According to PBEsol+D3, Si3Ge5O16 (P1) (under 6 GPa pressure) has an effective mass of electrons of 0.44 mₑ.
According to r2SCAN+D3(BJ), yttrium indium chloride (YInCl6) (C2/c) has an effective mass of electrons of 1.02 mₑ.